Computed values

Formula  Symmetry  Case  Functional  Remark  Density of states within about 0.2 eV of the Fermi level [states/eV per atom]
AlIn3Sb2Bi2  Fmm2  -  vdW-DF2  -  0.297
ordered Zr0.25Ti1.75N  Amm2  (010) surface, 3.5 Å film  GGA-PBE  -  0.882
TiGeSi  Fdd2  -  GGA-PBE  -  0.372
δ-HfN  -  (001) surface, 15.9 Å film  r²SCAN  -  0.313
Ni-Zn-Sn compound NiZnSn2  P-3m1  (10-10) surface, 7.3 Å film  GGA-PBE  -  0.666
Ti-Ga compound Ti2Ga  P6_3/mmc  (10-10) surface, 15.5 Å film  LDA  -  1.400
titanium molybdenum silicide TiMoSi4  F222  (110) surface, 8.2 Å film  rVV10  -  0.539
titanium tantalum silicide TiTaSi2  P-6m2  (010) surface, 7.3 Å film  r²SCAN  -  0.720
ordered Sn0.25Ge0.75  Pmn2_1  -  GGA-PBEsol  doubtful  0.060
gamma-MoC  -  (11-20) surface, 7.3 Å film  GGA-PBE  -  0.467
CoNiSi2  P21  (001) surface, 4.4 Å film  r²SCAN  -  0.543
W2MoSi6  C2/m  (100) surface, 5.9 Å film  LDA  -  0.468
Rh  -  (001) surface, 15.2 Å film  GGA-PBE  -  1.464
hexagonal NiSb  -  (10-10) surface, 6.9 Å film  GGA-PBE  -  0.914
Cu  -  (110) surface, 9.0 Å film  PBE+D3  -  0.343
Pd-Au-Sn compound PdAuSn8  C222  -  WC  -  0.419